First-principles data

revPBE0 predicts that tetragonal Ga4BAs5 (space group No. 119) ([100] axis strained uniaxially by -1%) has a volume per atom of 21.0 Å³ per atom.